DFT results

crystal & space group & case & method & remark & ²⁹Si principal hyperfine coupling constant (smallest in magnitude) [MHz] & intermediate-magnitude principal value of the ²⁹Si hyperfine tensor [MHz] & largest-magnitude principal component of A(²⁹Si) [MHz] \\
\hline
disilicon dinitride oxide (Si$_{2}$N$_{2}$O) & Cmc2$_{1}$ & vanadium atom occupying a silicon lattice site, charge -1, spin 1, about C1 symmetry, nucleus: Si with 1 O at 1.63 Å and 3 N at 1.67 to 1.74 Å, 3.0 Å from the atom with the most spin & hybrid DFT (HSE06) & the isotropic part lacks core polarization & -10.1 & -10.2 & -12.6 \\
low quartz (silica) & - & zirconium–zirconium defect pair ($\mathrm{Zr_{Si}}$–$\mathrm{Zr_{Si}}$), charge +1, spin 1/2, about C1 symmetry, nucleus: Si with 4 O at 1.60 to 1.62 Å, 3.26 Å from the atom with the most spin & hybrid DFT (HSE06) & the isotropic part lacks core polarization & 0.63 & 1.88 & 2.05 \\
HfSiO4 & I41/amd & Al on Si's site next to P on Si's site, charge -1, spin 1/2, about C1 symmetry, nucleus: Si with 4 O at 1.62 to 1.63 Å, 5.5 Å from the atom with the most spin & hybrid DFT (HSE06) & this charge is never the stable one; the isotropic part lacks core polarization & -1.42 & -1.50 & -2.08 \\
zinc blende silicon carbide & - & nitrogen–vacancy defect pair ($\mathrm{N_{C}}$–$\mathrm{V_{Si}}$), 3C polytype, charge -1, spin 1, about C3v symmetry, nucleus: Si with 4 C at 1.87 to 1.89 Å, 4.64 Å from the atom with the most spin, mean of 3 alike & hybrid DFT (HSE06) & the isotropic part lacks core polarization & -1.01 & -1.06 & -2.05 \\
β-Si3N4 & P63/m & Os on Si's site, charge +2, spin 1, about Cs symmetry, nucleus: Si with 4 N at 1.71 to 1.76 Å, 3.02 Å from the atom with the most spin, mean of 2 alike & hybrid DFT (HSE06) & the ground state is unsure; the isotropic part lacks core polarization & -2.97 & -3.27 & -6.61 \\
w-aluminum nitride & - & silicon–zirconium defect pair ($\mathrm{Si_{Al}}$–$\mathrm{Zr_{Al}}$), charge +1, spin 1/2, about C1 symmetry, nucleus: Si with 4 N at 1.73 to 1.79 Å, part of the defect, 3.25 Å from the atom with the most spin & hybrid DFT (HSE06) & the isotropic part lacks core polarization & -32.3 & -32.9 & -38.3 \\
c-silicon & - & gold–bismuth defect pair ($\mathrm{Au_{Si}}$–$\mathrm{Bi_{Si}}$), charge +1, spin 3/2, about C3v symmetry, nucleus: Si with 4 Si at 2.34 to 2.36 Å, 6.4 Å from the atom with the most spin, mean of 3 alike & hybrid DFT (HSE06) & the ground state is unsure; the isotropic part lacks core polarization & -0.70 & -0.77 & -4.60 \\
zinc-blende SiGe & F-43m & interstitial vanadium (V, which isn't a vacancy), an ordered alloy, charge +1, spin 2, about Td symmetry, nucleus: Si with 4 Ge at 2.40 Å, 9.91 Å from the atom with the most spin, mean of 12 alike & hybrid DFT (HSE06) & the ground state is unsure; a mean over unlike nuclei or directions; the isotropic part lacks core polarization & -0.41 & -0.44 & -0.50 \\
BN & F-43m & Si on B's site next to a vacancy of B, charge +1, spin 3/2, about Cs symmetry, nucleus: Si with 4 N at 1.65 to 1.71 Å, part of the defect, 4.03 Å from the atom with the most spin & hybrid DFT (HSE06) & the isotropic part lacks core polarization & 3.10 & 4.05 & 4.21 \\
zirconium silicate (ZrSiO$_{4}$) & I4$_{1}$/amd & fluorine–vacancy defect pair ($\mathrm{F_{O}}$–$\mathrm{V_{Si}}$), charge 0, spin 1/2, about Cs symmetry, nucleus: Si with 4 O at 1.62 to 1.64 Å, 3.38 Å from the atom with the most spin & hybrid DFT (HSE06) & the isotropic part lacks core polarization & 0.51 & -0.57 & 0.62 \\
monoclinic hafnium oxide & P2$_{1}$/c & silicon–tungsten defect pair ($\mathrm{Si_{Hf}}$–$\mathrm{W_{Hf}}$), charge -2, spin 1, about C1 symmetry, nucleus: Si with 3 O at 1.67 to 1.70 Å, part of the defect, 3.66 Å from the atom with the most spin & hybrid DFT (HSE06) & may be spin-contaminated; the isotropic part lacks core polarization & 780 & 782 & 872 \\
quartz-type germanium dioxide & - & aluminum–silicon defect pair ($\mathrm{Al_{Ge}}$–$\mathrm{Si_{Ge}}$), charge +1, spin 1, about C1 symmetry, nucleus: Si with 4 O at 1.60 to 1.70 Å, part of the defect, 4.53 Å from the atom with the most spin & hybrid DFT (HSE06) & the isotropic part lacks core polarization & 13.6 & 14.3 & 15.1 \\